compound; space group; case; method; remark; result; experiment
CdBe3SSe3; R3m; -; DFT-PBEsol; -; hole mass (harmonic mean over directions) 0.470 m_e; -
MgCd3Zn4O8; Pm; +1.5% uniaxial strain along [001]; DFT-PBE; -; hole mass (harmonic mean over directions) 0.334 m_e; -
Hf5N8Sn; F-43m; -; DFT-PBE; -; hole mass (harmonic mean over directions) 0.580 m_e; -
glaserite-type Cr2K3NaO8; -; -; PBE+U; doubtful; hole mass (harmonic mean over directions) 4.578 m_e; -
Ge2O8SiSn; Cmmm; -; DFT-PBEsol; -; "hole mass (harmonic mean over directions) 1.380 m_e; shear modulus (Hill average) 130.2 GPa; Young's modulus (Hill average) 328.4 GPa; Poisson's ratio (Hill average) 0.261; longitudinal speed of sound in a polycrystal 8.188 km/s"; -
CaAl2ZrO6; P4/mmm; -; DFT-r2SCAN; -; hole mass (harmonic mean over directions) 0.794 m_e; -
MoS3SeW; Cm; +1.5% equibiaxial strain in (100), other strain components zero; r2SCAN+D3(BJ); -; "hole mass (harmonic mean over directions) 0.715 m_e; energy relative to the unstrained cell 6.969 meV/atom; mean in-plane stress, positive in tension 4.059 GPa"; -
Ge3N4 (germanium nitride); P31c; (0001) in-plane biaxial strain of -2%; DFT-r2SCAN; doubtful; hole mass (harmonic mean over directions) 1.462 m_e; -
RbAgO; I4/mmm; -; DFT-PBEsol; doubtful; hole mass (harmonic mean over directions) 3.697 m_e; -
BiKO2; R-3m; -; DFT-r2SCAN; -; hole mass (harmonic mean over directions) 2.057 m_e; -
Ga3InSe4; P3m1; (0001) in-plane biaxial strain of -0.5%; DFT-r2SCAN; -; hole mass (harmonic mean over directions) 0.256 m_e; -
GaN3ScY; P3m1; uniaxial strain ε = -1% along [11-20]; DFT-PBEsol; -; "hole mass (harmonic mean over directions) 0.641 m_e; energy relative to the unstrained cell 0.729 meV/atom; uniaxial stress, positive in tension -2.050 GPa"; -
HfSiC2; P3m1; -; DFT-PBEsol; -; "hole mass (harmonic mean over directions) 0.763 m_e; shear modulus (Hill average) 38.32 GPa; Young's modulus (Hill average) 107.1 GPa; elastic constant C11 296.1 GPa; elastic constant C12 101.0 GPa"; -
AsI3 (arsenic triiodide); R-3; pressurized to 2 GPa; r2SCAN+D3(BJ); doubtful; hole mass (harmonic mean over directions) 0.774 m_e; -
Sr2InVO6; Fm-3m; -; DFT-r2SCAN; doubtful; hole mass (harmonic mean over directions) 1.218 m_e; -
O6SnTi2; C2; -; WC; doubtful; hole mass (harmonic mean over directions) 3.247 m_e; -
fluorite titanium dioxide; -; -; DFT-PBE; -; hole mass (harmonic mean over directions) 0.576 m_e; TiO2 (anatase, I41/amd): hole mass 0.8 m_e (298 K)
HfO8Sn3; Pmmm; [100]–[001] shear strain: +1.5%; DFT-PBE; doubtful: the differences between the cells may be largely numerical noise or rounding; hole mass (harmonic mean over directions) 1.600 m_e; -
Ga2SSe; R3m; -; r2SCAN+D3(BJ); -; hole mass (harmonic mean over directions) 0.397 m_e; -
WSe2 (tungsten diselenide); -; isolated sheet, ε_biax = +1% in plane; DFT-r2SCAN; -; "hole mass (harmonic mean over directions) 0.405 m_e; energy relative to the unstrained cell 2.691 meV/atom; mean in-plane stress, positive in tension 1.514 N/m"; -
LiNaO2; P3m1; -; PBE+D3(BJ)-ATM; doubtful; hole mass (harmonic mean over directions) 2.392 m_e; -
LaScAl2O6; I-42m; -; DFT-PBE; -; hole mass (harmonic mean over directions) 1.071 m_e; -
PtS4Sn; -; isolated sheet; DFT-PBEsol; -; hole mass (harmonic mean over directions) 0.456 m_e; -
Cl6GeK2Sn; Pm; -; DFT-PBEsol; doubtful; hole mass (harmonic mean over directions) 0.747 m_e; -